Simulation summary

MnFePtPd9 (P3m1) by optB88-vdW (remark: doubtful: it includes the strain energy of another functional's geometry) => E_form -0.12 eV/atom
HfTeSe, nanosheet by RPBE => valence band maximum below the vacuum level 4.74 eV